CHCCH(O)CHCCH adsorbed on Rh(100)
functional: RPBE//rev-vdW-DF2
remark: the same calculation in rev-vdW-DF2 missed its lab check
formation energy w.r.t. CH₄(g) + H₂O(g) + H₂(g): 8.45 eV